BLYP gives Mg2ZnO3 (P3m1) (P3m1 order with 33% unlike pairs) (remark: doubtful: it includes the strain energy of another functional's geometry) an energy per atom referenced to the P3m1-ordered phase with 17% unlike pairs of -3.070 meV atom⁻¹.

MACE-MPA-0 (machine-learned potential) gives trigonal ordered Mg0.5Zn0.5O (P3m1) (P3m1 ordered phase, 33% dissimilar pairs) an energy per atom referenced to the P3m1-ordered phase with 17% unlike pairs of -3.863 meV atom⁻¹.

SevenNet-l3i5 (machine-learned potential) gives trigonal ordered Ga0.5Al0.5As (P3m1) (P3m1 ordered phase, 33% dissimilar pairs) an energy per atom referenced to the P3m1-ordered phase with 17% unlike pairs of -0.676 meV atom⁻¹.

rigid-ion Morse (force field) predicts that hexagonal MgZn2O3 (P63mc) has an energy per atom referenced to the P3m1-ordered phase with 17% unlike pairs of -0.164 meV atom⁻¹.

DFT (LDA) gives GaAl2N3 (P63mc) an energy per atom referenced to the P3m1-ordered phase with 17% unlike pairs of 1.083 meV atom⁻¹.

DFT (LDA) predicts that trigonal Ga2AlN3 (P3m1) (P3m1 ordered phase, 33% dissimilar pairs) (remark: doubtful: it includes the strain energy of another functional's geometry) has an energy per atom referenced to the P3m1-ordered phase with 17% unlike pairs of 0.041 meV atom⁻¹.

PBEsol0 gives trigonal ordered AlAs0.5P0.5 (P3m1) (P3m1 ordered phase, 33% dissimilar pairs) (remark: doubtful: it includes the strain energy of another functional's geometry) an energy per atom referenced to the P3m1-ordered phase with 17% unlike pairs of 0.013 meV atom⁻¹.

WC gives hexagonal NbW2C3 (P63/mmc) (remark: doubtful: it includes the strain energy of another functional's geometry) an energy per atom referenced to the P3m1-ordered phase with 17% unlike pairs of -442.8 meV atom⁻¹.